First-principles data

Within r2SCAN+rVV10, one Ne atom in amorphous phosphosilicate with a 1:8 phosphorus-to-silicon atom ratio (represented by Si₃₂P₄O₇₄) (at one cell's bottleneck, in a ring of 5 Si, 1 P and 6 O atoms, centred 2.13 Å from the nearest atom of the undisturbed glass, closest contact Ne to O 2.40 Å, at the transition state) (remark: the glass is a bond-switching model) is found to have a q_Bader(Ne) of -0.03 e, a greatest distance moved by any atom of the glass of 0.33 Å and a glass deformation energy E_def of 0.19 eV.